compound  symmetry  system  method  remark  E$_{surf}$ [J m-2]  experiment
PdNi$_2$InSb (11$\bar{2}$0) surface  P3m1, #156  film thickness 4.2 Å  HSE12s  doubtful: it includes the strain energy of another functional's geometry  1.2  -
TlCrVI$_6$ (11$\bar{2}$0) surface  P312, #149  film thickness 7.1 Å  HISS  doubtful: it includes the strain energy of another functional's geometry  0.2  -
Nb$_2$TiC$_3$ (010) surface  C2/m, #12  film thickness 4.7 Å  r²SCAN  -  3.5  -
ordered Zr$_{0.5}$Ti$_{0.5}$O$_2$ (110) surface  I4$_1$md, #109  film thickness 4.7 Å  MACE-MPA-0 (machine-learned potential)  -  0.7  -
BaMnP2Se8  P-3  (11-20) surface, 9.1 Å film  r²SCAN  -  0.2  -
Au$_4$Cu (100) surface  I4/m, #87  film thickness 6.4 Å  HSE  doubtful: it includes the strain energy of another functional's geometry  1.2  Cu0.2Au0.8 (alloy): mean surface energy = 1.14 J/m² (1123 K)
Hf$_2$AlN MAX phase (11$\bar{2}$0) surface  -  film thickness 7.9 Å  optB86b-vdW  doubtful: it includes the strain energy of another functional's geometry  2.4  -
ScPt$_5$Zn$_4$ (101) surface  P4/mmm, #123  film thickness 11.4 Å  PET-OMat-S (machine-learned potential)  -  1.5  -